Computed values

At the r2SCAN level, a Ga atom (bonded to 4 O; 3.91 Å from the defect) (the higher in coupling of 2 such) at an O vacancy (charge 0; the missing O was bonded to 2 Ga and 1 Zn; nearest metals Ga at 1.6 Å, Ga at 1.6 Å, Zn at 2.0 Å, Zn at 3.8 Å and In at 3.8 Å) in a-InGaZnO4 (remark: such values missed their lab check; a learned potential made the glass) shows a gallium-71 quadrupolar coupling C_Q of 11.5 MHz and an EFG asymmetry parameter η of 0.32. According to r2SCAN on HSE06 geometries, a substitutional Ag dopant (AgSi) in silicon (charge -2, spin 1/2, about C1 symmetry, nucleus: Si with 4 Si at 2.34 to 2.37 Å, 5.92 Å from the atom with the most spin) has a ∫(ρ↑ − ρ↓) dV over the atom's Voronoi cell of 0.023 electrons. At the DD-r2SCAN level, a native Si interstitial (Si(i)) in quartz (silica) (P3221, #154) (spin-polarized, total moment 0 μB at charge state +2 and 1 μB at charge state +1, not the lowest-energy structure but a metastable one at charge state +2) shows an offset ΔQ of the potential energy curve minima for charge states +2 and +1 of 8.50 amu^½ Å and a peak atomic displacement for the +2/+1 charge-state pair of 0.81 angstrom. According to DD-RSH-CAM, a Si-on-Hf substitution (SiHf) in orthorhombic hafnium oxide (Pca21, #29) (remark: a charge may not be stable) has a (-/0) level relative to the valence band maximum of 5.58 eV, a (-/0) level's depth below the conduction band minimum of 1.52 eV, a (2-/-) level relative to the valence band maximum of 5.77 eV and a (2-/-) level's depth below the conduction band minimum of 1.33 eV.